Computed values

Compound, Space group, Case, Theory, Remark, Result
Ga-Zn-O in the amorphous phase (Ga:Zn at. ratio 1:1), -, "O atom (neighbours Ga at 1.92 Å (which has 4 O), Ga at 1.96 Å (3 O), Zn at 1.97 Å (4 O), Zn at 2.07 Å (4 O); 3.31 Å from the defect) at an O vacancy (charge +1; the missing O was bonded to 2 Ga and 1 Zn; nearest metals Ga at 1.9 Å, Zn at 1.9 Å, Ga at 2.5 Å, Zn at 3.0 Å and Ga at 3.4 Å)", LAK on r2SCAN geometries, not checked against measurements; a learned potential made the glass; this form is never the stable one in HSE06, isotropic ¹⁷O hyperfine coupling -57.2 MHz; principal ¹⁷O hyperfine value (smallest in size) -46.8 MHz; principal ¹⁷O hyperfine value (middle in size) -46.9 MHz; principal ¹⁷O hyperfine value (largest in size) -77.8 MHz
wurtzite AlN with Zn on 16.7% of the cation sites and Si on 16.7% of the cation sites, -, "stress-free, one quasi-random Al32Zn8Si8N48 cell, single domain", DFT-r2SCAN, not checked against measurements, "piezoelectric constant e33 1.14 C/m²; piezoelectric constant e31 -0.50 C/m²; piezoelectric constant e15 -0.29 C/m²; piezoelectric constant e31,f of a clamped film -0.80 C/m²"
RhSi, "Pnma, no. 62", "nitrogen trapped by the silicon vacancy, nitrogen with 2 Si and 3 Rh in its coordination shell", PBEsol on rescaled r2SCAN geometries, not checked against measurements, "binding energy of interstitial N to the vacancy (positive if they attract, without zero-point energy) 1.08 eV; binding energy of interstitial N to the vacancy (positive if they attract, with zero-point energy from r2SCAN) 1.13 eV"
monoclinic HfO2, "P2_1/c, no. 14", "Hf-site Ir (IrHf), overall spin moment 0 μB when the defect charge is +1, 1 μB when it is 0", HSE06 + one-dimensional multiphonon theory, "the spin is unsure; a lower electronic state was found; the host also self-traps holes; such values missed their lab check badly, and real capture can be far faster", direct multiphonon capture cross-section at 300 K (hole capture at charge 0) 3.2e-16 cm²; direct multiphonon capture cross-section at 150 K (hole capture at charge 0) 3.7e-16 cm²; direct multiphonon capture cross-section at 450 K (hole capture at charge 0) 3e-16 cm²; direct multiphonon capture coefficient at 300 K (hole capture at charge 0) 2.1e-09 cm³/s; activation energy of the capture cross-section near 300 K (hole capture at charge 0) 0.00 eV
two-atom system of uncharged C and Rb in free space, -, "lowest state found, E(AB) − E(A) − E(B)", scalar-relativistic LDA, not checked against measurements, interaction energy (0.125 Å apart) 10418.6 eV; interaction energy (0.15 Å apart) 7508.7 eV; interaction energy (0.2 Å apart) 4335.0 eV; interaction energy (0.25 Å apart) 2794.1 eV; interaction energy (0.3 Å apart) 1906.3 eV; interaction energy (0.35 Å apart) 1316.6 eV
"Ti(OMe)4 adsorbed on Ir(111), with a quarter layer of O in fcc hollows (2×2)", -, molecularly adsorbed at 0.98 per nm², rev-vdW-DF2, a bond of the surface opens, shortest bond from adsorbate Ti to surface O 1.77 Å
Co interstitial in a-Si3N4, -, "defect charge +3, EF at mid-gap, mean over cells (lowest-energy site in each)", r2SCAN+rVV10 on r2SCAN geometries, not checked against measurements; a learned potential made the glass; charge or spin leaves the guest in some cells; the guest binds to a flaw of the glass in some cells; an electronic state is unsure, solution energy (against bulk Co) 4.75 eV; solution energy (against a free Co atom) -0.15 eV
α-Al2O3, "R-3c, no. 167", Al-site Mo (MoAl), r2SCAN with HSE06 band edges, less sure for a partly filled d or f shell; an unsure finite-size correction; the host's gap may be too narrow, transition level above valence band (+3/+2) 1.75 eV; transition level below conduction band (+3/+2) 6.36 eV
interstitial O at the Σ5 (210)[001] symmetric tilt grain boundary in fcc Cu, -, "one O atom per 0.14 nm² of GB area, tension normal to the GB at 0 K, lateral lattice parameters fixed, 30-site bicrystal, minimum width 3.6 Å, GB spacing 12 Å, strain relative to the length of the clean bicrystal", DFT-r2SCAN, not fully relaxed, "radius of the largest void, to the nearest nucleus (at 15% strain) 2.3 Å; largest lateral slip between neighbouring atoms (at 15% strain) 2.6 Å"
"germanium monolayer on silicon (001)-(2×1), hydrogen-passivated away from the reaction site", -, "reaction SiH2* → Si* + H2(g) (elimination from an adsorbed fragment; the group's H leaves with one of its own H atoms) bridging the two atoms of one dimer (Ge and Ge), surface supercell of 2.36 nm²", ωB97M-V//r2SCAN+rVV10, not checked against measurements; a higher saddle may lie on the way, activation barrier 1.83 eV; reverse barrier (from the adsorbed products) 0.25 eV
Rh(CH2CHCH2)2(a) → Rh(CH2CHCH2)(CH2CHCH)(a) + H(a) on the Rh(111) facet, -, -, optB88-vdW//rev-vdW-DF2, the same calculation in rev-vdW-DF2 missed its lab check, activation barrier from the adsorbed reactant 0.45 eV
"Mo(C6H6)2 on H-covered Ru(0001) (θ_H = 1 ML, fcc hollows)", -, molecularly adsorbed at 0.99 per nm², rev-vdW-DF2, not checked against measurements, adsorption energy (negative if bound) -0.98 eV